Simulation summary

When a single Hf adatom at an A step (with a square microfacet) of Os(0001) is calculated with GGA-PBEsol, the relative energy of the lower-edge step site (terrace = 0) is -1.491 eV.